Computed values

Formula	System	Method	min. d(O–Cu), adsorbate O to surface Cu [Å]
BuPO3H2 adsorbed on bare Cu(111)	coverage 0.67 per nm², intact	rev-vdW-DF2	2.06